First-principles data

## TiSe2 in Pbcn, on the lattice of PbSe2
DFT (PBEsol) results
optical transition energy (median): 1.665 eV

## RuLi5O4 in C2/m, no. 12
r2SCAN meta-GGA results
V/N: 10.0 Å3/atom

## 3R-NbS2, pressure: 2 GPa
rev-vdW-DF2 results
reflectance R at λ = 589 nm: 29.81 %
refractive index at a wavelength of 589 nm: 3.382
absorption index k at 589 nm: 0.266
refractive index at a wavelength of 193 nm: 1.729
absorption index k at 193 nm: 2.329

## SnTi2SiO8 in Imm2, no. 44
r2SCAN meta-GGA results
computed band-gap energy: 2.08 eV